Computed values

[rev-vdW-DF2] Ca2Pd6As3(10-10) (P-62m, #189), film 18.9 angstroms in thickness (remark: doubtful: it includes the strain energy of another functional's geometry): E_surf = 1.1 J/m²
[SevenNet-l3i5 (machine-learned potential)] ferrous sulfate(100) (Pmn21, #31), film 5.9 angstroms in thickness (remark: not the ground state): E_surf = 0.3 J/m²
[PET-OMat-S (machine-learned potential)] Ni5As(110) (C2/m, #12), film 4.1 angstroms in thickness: E_surf = 1.5 J/m²
[HSE06 hybrid DFT] Mg3La4Sc(110) (P4/mmm, #123), film 11.0 angstroms in thickness (remark: doubtful: it includes the strain energy of another functional's geometry): E_surf = 0.9 J/m²